First-principles data

Compound & Symmetry & Functional & Remark & ω_max(Γ) [1/cm] \\
\hline
RaSr2Se3 & P-3m1 & PET-MAD-S 1.6 (machine-learned potential) & without LO-TO splitting & 190 \\
tetragonal CdF2Se2Sr2 & P-4m2 & r²SCAN & without LO-TO splitting & 306 \\